With GGA-PBEsol, we obtain for Nb3HfO8 (Immm, #71) (-1.6% biaxial strain in the (001) plane) a volume per atom of 12 A^3/atom.